First-principles data

Task: estimate the DFT-r2SCAN result for Sc₅ZrIn₂ [Pbam].
Answer: EFG tensor eigenvalue V_zz for Zr -2.95 ×10²¹ V/m², η of the EFG at Zr 0.54, magnitude of the Zr quadrupole coupling constant 12.6 MHz, maximum zirconium nuclear quadrupole resonance (NQR) frequency 3.58 MHz, EFG tensor eigenvalue V_zz for In 0.83 ×10²¹ V/m² and η of the EFG at In 0.03

Task: estimate the DFT-r2SCAN result for MoNi4Cu2 [Cmmm].
Answer: Drude plasma frequency 4.85 eV, root mean square (RMS) electron velocity on the Fermi surface 3.84 ×10⁵ m/s, resistivity–mean free path product (ρλ) 8.71 ×10⁻¹⁶ Ω m², min. plasma freq. 3.37 eV, largest intraband plasma frequency 6.44 eV and best-axis ρλ 5.25 ×10⁻¹⁶ Ω m²

Q: What does r2SCAN+U+rVV10 give for MgFe₂I₈ [C2/m]?
A: The formation energy is -0.48 eV/atom.

Q: What does r2SCAN+rVV10 give for Fr₂O (francium oxide) [R3̄m]?
A: The first-neighbor distance r(Fr–O) is 2.89 Å.